Computed values

## a-SiO2 with a surface OH coverage of 4.1 per nm², reaction O-[C3H9Si]* + TiBr4 → O-TiBr3* + [C3H9Si]Br at a full inhibitor layer of (dimethylamino)trimethylsilane (bound by SiMe3(NMe2) + H* → SiC3H9* + C2H7N; 2.8 per nm²), cell footprint 1.45 nm², gas pressure set to 10 Pa
transition-state theory on rev-vdW-DF2//r²SCAN+rVV10 results
remark: not checked against measurements; one patch of a glass that a learned potential made; the slab has a lower form; with estimated vibrations
k_B T² d ln k/dT for the reaction from the adsorbed state at 400 °C: 1.99 eV
log10 of the rate constant from the adsorbed state in s⁻¹ at 400 °C: -2.8
log10 of the rate constant of the reverse reaction in s⁻¹ at 400 °C: 2.9
log10 of the probability of reaction per gas-surface collision at 400 °C: -17.6